First-principles data

monoclinic Zn3Pt4Sc2 (C2/m) was studied in rSCAN, where its reflectivity at 589 nm equals 55.77 %, its index of refraction n for 589 nm light equals 3.022, its optical extinction coefficient at a wavelength of 589 nm equals 3.340, its index of refraction n for 193 nm light equals 1.569 and its optical extinction coefficient at a wavelength of 193 nm equals 2.171.
Within GAM, tetragonal BiGaSn2In4 (P-4m2) is found to have a reflectivity at 589 nm of 89.96 %, an index of refraction n for 589 nm light of 1.173, an optical extinction coefficient at a wavelength of 589 nm of 6.483, an index of refraction n for 193 nm light of 0.142 and an optical extinction coefficient at a wavelength of 193 nm of 1.887.
Within r²SCAN, V4GaSi (P4/mmm) is found to have a reflectivity at 589 nm of 53.60 %, an index of refraction n for 589 nm light of 3.995, an index of refraction n for 193 nm light of 1.741 and an optical extinction coefficient at a wavelength of 193 nm of 2.060.
Experiment gives Zn2SiO4 (willemite) a refractive index of 1.691 (natural mineral). tetragonal Zn2SiO4 (I-42d) was studied in HSE06+BSE, where its reflectivity at 589 nm equals 8.284 % and its index of refraction n for 589 nm light equals 1.808.
Within revTPSS, monoclinic TiHfW2Si2Ge6 (C2) is found to have a reflectivity at 589 nm of 54.03 %, an index of refraction n for 589 nm light of 4.383, an optical extinction coefficient at a wavelength of 589 nm of 3.026, an index of refraction n for 193 nm light of 1.743 and an optical extinction coefficient at a wavelength of 193 nm of 3.490.
Within r²SCAN, Ta substituting for Y in AlB2-type YB2 (P6/mmm) (1 in 8) is found to have a reflectivity at 589 nm of 35.26 %, an index of refraction n for 589 nm light of 2.995, an optical extinction coefficient at a wavelength of 589 nm of 1.596, an index of refraction n for 193 nm light of 2.265 and an optical extinction coefficient at a wavelength of 193 nm of 1.628.
orthorhombic InNiCu2 (Cmcm) was studied in PBEsol (remark: doubtful: two programs disagree under PBEsol), where its reflectivity at 589 nm equals 59.15 % and its optical extinction coefficient at a wavelength of 589 nm equals 3.462.
L21 AlCu2Ti was studied in WC, where its reflectivity at 589 nm equals 40.01 %, its index of refraction n for 589 nm light equals 2.900, its optical extinction coefficient at a wavelength of 589 nm equals 2.031, its index of refraction n for 193 nm light equals 1.291 and its optical extinction coefficient at a wavelength of 193 nm equals 2.373.
Within r²SCAN, triclinic GaInB2As3Sb (P1) is found to have a reflectivity at 589 nm of 37.91 %, an index of refraction n for 589 nm light of 4.112, an optical extinction coefficient at a wavelength of 589 nm of 0.596, an index of refraction n for 193 nm light of 1.318 and an optical extinction coefficient at a wavelength of 193 nm of 2.749.
Within PBEsol, ZnWSe4 (Pnc2) is found to have a reflectivity at 589 nm of 51.76 %, an index of refraction n for 589 nm light of 2.481, an optical extinction coefficient at a wavelength of 589 nm of 2.908, an index of refraction n for 193 nm light of 1.926 and an optical extinction coefficient at a wavelength of 193 nm of 1.851.
monoclinic Ag4TeSe2S3 (C2/m) was studied in r²SCAN, where its reflectivity at 589 nm equals 42.88 %, its index of refraction n for 589 nm light equals 2.891, its optical extinction coefficient at a wavelength of 589 nm equals 2.260, its index of refraction n for 193 nm light equals 1.287 and its optical extinction coefficient at a wavelength of 193 nm equals 1.641.
Within PBEsol, a Bi-for-Al substitution in Al₂Ru (I4/mmm) (site fraction 1/18) (remark: doubtful: the moment doesn't fit the electron count, so bands are partly filled on this k-mesh) is found to have a reflectivity at 589 nm of 45.00 %, an index of refraction n for 589 nm light of 4.783, an optical extinction coefficient at a wavelength of 589 nm of 1.159, an index of refraction n for 193 nm light of 1.774 and an optical extinction coefficient at a wavelength of 193 nm of 2.994.
A neutral Ag monovacancy (VAg) in orthorhombic AgAu3 (Pmm2) (32-atom cell) was studied in r²SCAN, where its reflectivity at 589 nm equals 77.77 %, its index of refraction n for 589 nm light equals 0.696, its optical extinction coefficient at a wavelength of 589 nm equals 3.106, its index of refraction n for 193 nm light equals 1.349 and its optical extinction coefficient at a wavelength of 193 nm equals 1.337.
Within r²SCAN, cubic Co16Ir4AlTi3 (P-43m) (remark: doubtful) is found to have a reflectivity at 589 nm of 60.12 %, an index of refraction n for 589 nm light of 3.216, an optical extinction coefficient at a wavelength of 589 nm of 3.805, an index of refraction n for 193 nm light of 1.078 and an optical extinction coefficient at a wavelength of 193 nm of 2.000.
Within PBEsol, hexagonal Ca3Sb2P (P63) is found to have a reflectivity at 589 nm of 43.60 %, an index of refraction n for 589 nm light of 3.963, an optical extinction coefficient at a wavelength of 589 nm of 1.864, an index of refraction n for 193 nm light of 1.454 and an optical extinction coefficient at a wavelength of 193 nm of 2.134.
Within PBEsol, cubic Co4Cr3Mn5Ge4 (P-43m) (remark: doubtful) is found to have a reflectivity at 589 nm of 64.03 %, an index of refraction n for 589 nm light of 4.899, an optical extinction coefficient at a wavelength of 589 nm of 4.436, an index of refraction n for 193 nm light of 1.733 and an optical extinction coefficient at a wavelength of 193 nm of 2.038.
Within r²SCAN, orthorhombic MoHf3C3N (Amm2) is found to have a reflectivity at 589 nm of 44.08 %, an index of refraction n for 589 nm light of 2.635, an optical extinction coefficient at a wavelength of 589 nm of 2.374, an index of refraction n for 193 nm light of 2.194 and an optical extinction coefficient at a wavelength of 193 nm of 2.023.
Rh4CuAg4 (Imm2) was studied in PBEsol, where its reflectivity at 589 nm equals 68.51 %, its index of refraction n for 589 nm light equals 2.619, its optical extinction coefficient at a wavelength of 589 nm equals 4.491, its index of refraction n for 193 nm light equals 0.941 and its optical extinction coefficient at a wavelength of 193 nm equals 1.581.
Within PBEsol, rhombohedral HgGeO3 (R-3c) is found to have a reflectivity at 589 nm of 21.14 %, an index of refraction n for 589 nm light of 2.655, an optical extinction coefficient at a wavelength of 589 nm of 0.328, an index of refraction n for 193 nm light of 1.988 and an optical extinction coefficient at a wavelength of 193 nm of 0.839.
Within PBEsol, cubic Sn3Ca12SiO4 (Im-3m) is found to have a reflectivity at 589 nm of 41.92 %, an index of refraction n for 589 nm light of 3.788, an optical extinction coefficient at a wavelength of 589 nm of 1.779, an index of refraction n for 193 nm light of 1.252 and an optical extinction coefficient at a wavelength of 193 nm of 1.574.
Within r²SCAN, Zr8Ga2BC (P422) is found to have a reflectivity at 589 nm of 52.35 %, an index of refraction n for 589 nm light of 2.557, an optical extinction coefficient at a wavelength of 589 nm of 2.969, an index of refraction n for 193 nm light of 1.994 and an optical extinction coefficient at a wavelength of 193 nm of 2.420.
A Ba atom occupying a Sr lattice site (BaSr) in orthorhombic SnSrO3 (Imma) (25% Ba) was studied in LAK, where its reflectivity at 589 nm equals 11.07 %, its index of refraction n for 589 nm light equals 1.997, its optical extinction coefficient at a wavelength of 589 nm equals 0.000, its index of refraction n for 193 nm light equals 2.313 and its optical extinction coefficient at a wavelength of 193 nm equals 0.276.
Within AM05, monoclinic W2Mo4Si3 (C2) is found to have a reflectivity at 589 nm of 55.28 %, an index of refraction n for 589 nm light of 4.711, an optical extinction coefficient at a wavelength of 589 nm of 3.086, an index of refraction n for 193 nm light of 1.289 and an optical extinction coefficient at a wavelength of 193 nm of 2.616.
rhombohedral Au6Si (R-3) was studied in PBEsol, where its reflectivity at 589 nm equals 63.90 %, its index of refraction n for 589 nm light equals 1.716, its optical extinction coefficient at a wavelength of 589 nm equals 3.411, its index of refraction n for 193 nm light equals 1.768 and its optical extinction coefficient at a wavelength of 193 nm equals 1.827.